| compound | system | functional | remark | result |
|---|---|---|---|---|
| SiH3Cl adsorbed on Si-terminated CoSi2(111) precovered with 1.8 PF3 per nm² | 1.12 nm² cell | RPBE//rev-vdW-DF2 | the same calculation in rev-vdW-DF2 missed its lab check on clean surfaces | binding energy to the surface (negative if bound) 0.15 eV; ΔΔE_ads vs. clean surface (positive = weaker binding) 0.01 eV |
| organosilica glass (SiCOH) with equimolar CH3 and Si (model composition Si₂₂C₂₂O₃₃H₆₆) | reaction Si-CH3 + CH3OH → Si-OCH3 + CH4 of one molecule with one Si-CH3 bond, site selected as typical, Si–C distance 1.84 Å, first shell of 3 O and 1 C for the attacked Si, 3 H and 1 Si for the leaving C, Si–C–neighbor angles 110°, 111°, 112° | r2SCAN+rVV10 | the glass is a bond-switching model | zero-point vibrational energy correction for the pre-reactive complex with respect to the separated molecule and glass 0.07 eV; zero-point energy correction to the transition-state energy relative to the free gas and the empty glass -0.05 eV; ΔE_ZPE for the reaction of the free gas with the empty glass, with the by-product removed to the gas phase -0.01 eV |
| a free-standing (10-10) film of 6 cation layers cut from wurtzite (P63mc) GaN | 2×1 cell, bare, doped with 1 Sc for Ga per 33 Å² cell, dopants in the outermost cation layer | PBEsol on r2SCAN+rVV10 geometries | the same calculation in r2SCAN+rVV10 missed its lab check | energy of segregation from the centre of the film (negative if favourable) -0.334 eV per Sc |
| amorphous InGaZnO₄ with a surface OH density of 6.9 nm⁻² | band of the O-H stretch of hydrogen-bonded OH bonded to Ga and In (one mode per cell) at the reacting site after the step O-H* + HfCl4 → O-HfCl3* + HCl, simulation cell of 1.2 nm² | r2SCAN+rVV10 | one small patch, and a learned potential made the glass; the product may have lower forms | average length of the bonds undergoing the stretching vibration 0.989 angstrom; longitudinal interatomic force constant (Cartesian IFC) of the bond 37.4 eV/Å²; H···O hydrogen bond distance 1.74 angstrom |